Calculations on rhombohedral PbEuS2 (space group R-3m) with SevenNet-0 (machine-learned potential) yield a lowest zone-centre optic mode frequency (negative when imaginary) of 39.29 cm⁻¹.
With WC, we obtain for trigonal Ag3CsO2 (space group P-3m1) a computed E_g^dir of 1.482 eV.
Calculations on cubic SnNiAg2 (space group F-43m) with optB88-vdW (remark: doubtful: it includes the strain energy of another functional's geometry) yield an E_form of 0.15 eV atom⁻¹.
Calculations on GaAl3N4 (space group P-43m) (+1% biaxial strain in the (001) plane) with WC yield an E(ε) − E(0) of 1.660 meV/atom and an average in-plane normal stress (+ tensile, − compressive) of 2.561 GPa.
With PBE, we obtain for monoclinic Sn4SSeTe2 (space group Pm) a computed E_g^dir of 0.796 eV.
Calculations on nickeline (NiAs) (space group P6_3/mmc) with PBE yield an E_form of -0.28 eV atom⁻¹. When it is measured, the formation enthalpy is -72 kJ/mol (hexagonal, 298 K).
Calculations on trigonal ZnMg2O3 (space group P-3m1) ((11-20) in-plane biaxial strain of -1%) with optB88-vdW yield a conduction-band effective mass of 0.31 m_0.
With GLLB-SC, we obtain for MgCdSTe (space group R3m) (+1% biaxial strain in the (11-20) plane) a computed band gap of 1.87 eV.